DFT results

CrTe2I in #12, isolated sheet, 1 layer | rVV10 | conduction band minimum below the vacuum level: 4.5 eV
RbNaS in #129, (100) surface, 7.0 Å film | sX-LDA | conduction band minimum below the vacuum level: 2.1 eV
germanium telluride (GeTe), isolated sheet | PBEsol (remark: doubtful) | conduction band minimum below the vacuum level: 3.6 eV
BaC2 in C2/c, (010) surface, 9.4 Å film | r2SCAN | conduction band minimum below the vacuum level: 1.9 eV
CaAgAsO4 in #82, (100) surface, 8.4 Å film | HSE06 | conduction band minimum below the vacuum level: 3.4 eV
CaAlAsO in #186, (11-20) surface, 5.8 Å film | HSE06 | conduction band minimum below the vacuum level: 2.6 eV
P2WO8 in P-3m1, sheet, 1 layer | PBEsol | conduction band minimum below the vacuum level: 8.0 eV
KN3 in R-3m, (10-10) surface, 10.7 Å film | HSE06 | conduction band minimum below the vacuum level: 1.7 eV